Calculated properties

With r2SCAN, we obtain for orthorhombic Li3Sr2NbN4 (No. 58) an electron polaron mass of 1.4 m_e. Calculations on electrons in monoclinic C4H5LiO2 (No. 15) with r2SCAN + spin-orbit coupling (remark: The electrons are so heavy that they may hop rather than move in bands, which the calculation assumes) yield a highest power factor over relaxation time (300 K) of 9.1 ×10¹⁰ W/(m K² s), a highest power factor over relaxation time (600 K) of 9.0 ×10¹⁰ W/(m K² s) and a highest power factor over relaxation time (900 K) of 7.6 ×10¹⁰ W/(m K² s). Calculations on the hexagonal AuSn (10-11)/tetragonal Cu2CdSiTe4 (001) interface with r2SCAN+rVV10 (remark: this method failed a lab check: work of separation) yield a work of separation of 0.53 J/m². Calculations on tetragonal Fe2Al (No. 141) with r2SCAN + spin-orbit coupling yield a magnetic anisotropy constant of -0.60 MJ/m³ and a magnetic anisotropy energy of -0.071 meV per magnetic atom. With r2SCAN + spin-orbit coupling, we obtain for monoclinic CuTcCl6 (No. 12) a magnetic anisotropy constant of 0.44 MJ/m³. Calculations on monoclinic Ca8In2Sn (No. 12) with r2SCAN yield a field gradient's asymmetry (In) of 0.51, a field gradient Vzz (Sn) of -8.07 ×10²¹ V/m² and a field gradient's asymmetry (Sn) of 0.60. With r2SCAN+rVV10, we obtain for the orthorhombic Pd7Se4 (110)/tetragonal TiH2 (101) interface (remark: the work of separation and contact potential missed their lab checks) a work of separation of 1.98 J/m² and a contact potential of 1.16 eV. Calculations on the tetragonal InGaAs2 (100) [zincblende (110)]/monoclinic BiSe2 (100) heterointerface with r2SCAN+rVV10 with HSE06 band edges yield a valence offset (film less substrate) of 0.06 eV and a conduction offset (film less substrate) of -0.09 eV. With r2SCAN+rVV10, we obtain for monoclinic Gd4OsCl4 (No. 15) a field gradient Vzz (Os) of 14.4 ×10²¹ V/m², a field gradient's asymmetry (Os) of 0.12, a quadrupole coupling size (Os) of 300 MHz and a highest NQR line (Os) of 150 MHz. With r2SCAN+rVV10 with HSE06 band edges, we obtain for the orthorhombic PdSe2 (001)/monoclinic V2Se9 (110) heterointerface a conduction offset (film less substrate) of -0.56 eV. With r2SCAN, we obtain for Cu2CdSiTeS3 (Cm) a rms displacement along one axis at 298 K (Cu) of 0.131 Å, a rms displacement along one axis at 298 K (Cd) of 0.126 Å, a rms displacement along one axis at 298 K (Si) of 0.088 Å, a rms displacement along one axis at 298 K (Te) of 0.099 Å and a rms displacement along one axis at 298 K (S) of 0.098 Å. With r2SCAN + spin-orbit coupling, we obtain for holes in orthorhombic BaLa2O4 (No. 62) a highest power factor over relaxation time (300 K) of 7.7 ×10¹⁰ W/(m K² s), a highest power factor over relaxation time (600 K) of 13 ×10¹⁰ W/(m K² s) and a highest power factor over relaxation time (900 K) of 14 ×10¹⁰ W/(m K² s). With G₀W₀@r2SCAN, plus r2SCAN's shift by spin-orbit coupling, we obtain for sulvanite copper niobium sulfide (on the r2SCAN structure) a theoretical band gap of 2.7 eV. Calculations on SrZr4(PO4)6 (R-3) (at 300 K) with r2SCAN yield a lattice thermal conductivity of 1.2 W/(m K), an isotopically pure lattice thermal conductivity of 1.2 W/(m K), a lattice thermal conductivity in 100 nm grains of 1.2 W/(m K), a lattice thermal diffusivity of 0.67 mm²/s and a heat capacity weighted anharmonic linewidth percent of frequency of 3.5. With r2SCAN, we obtain for monoclinic lutetium orthoniobate (No. 12) (at 600 K) a lattice thermal conductivity (a) of 1.6 W/(m K), a lattice thermal conductivity (b) of 4.7 W/(m K) and a lattice thermal conductivity (c) of 1.8 W/(m K). Calculations on a Cr-on-Ti substitution in orthorhombic Ti3O3N2 (No. 63) (site 8f at 0 0.14 0.55, in equilibrium with the phases into which the crystal would decompose) with r2SCAN with HSE06 band edges yield a formation energy with Fermi level in mid gap of 1.28 eV. With r2SCAN, we obtain for rhombohedral Ba2YBiO6 (No. 148) (at 300 K) a lattice thermal conductivity within one 100 nm grain (a) of 1.3 W/(m K), a lattice thermal conductivity within one 100 nm grain (b) of 1.3 W/(m K) and a lattice thermal conductivity within one 100 nm grain (c) of 1.5 W/(m K). With r2SCAN+rVV10 with HSE06 band edges, we obtain for the palmierite-type Ba3P2O8 (0001)/rhombohedral Bi2Te2S (0001) heterointerface (remark: this method missed its lab check) a conduction offset (film less substrate) of 6.63 eV. With HSE06, we obtain for rhombohedral Na4LiCe3S8 (No. 166) a sizes of the largest moments within atomic spheres (Ce) of 0.98 μB. With r2SCAN+U shifted to the HSE06 gap, we obtain for monoclinic KCo(SeO4)2 (No. 12) a refractive index at 589 nm of 1.92. Calculations on Cr5Ir (P4/mmm) with r2SCAN yield a field gradient Vzz (Ir) of -0.90 ×10²¹ V/m², a field gradient's asymmetry (Ir) of 0.00, a quadrupole coupling size (Ir) of 17.7 MHz and a highest NQR line (Ir) of 8.85 MHz. With r2SCAN+U+rVV10, we obtain for TlGeVBr6 (P312) a Curie temperature of 21 K, a mean field temperature of 31 K, a magnon bandwidth of 12 meV, a spin wave stiffness of 45 meV Å² and an exchange stiffness of 0.13 pJ/m. Calculations on orthorhombic CaCo5Ge3 (No. 63) with r2SCAN + spin-orbit coupling yield a magnetic anisotropy constant of 0.24 MJ/m³, a magnetic anisotropy energy of 0.039 meV per magnetic atom, a magnetic anisotropy field of 1.2 T, a magnetic hardness parameter of 1.07 and a bound on the energy product of 52 kJ/m³. With r2SCAN, we obtain for TiFeIrAl (F-43m) an electron polaron mass of 0.78 m_e.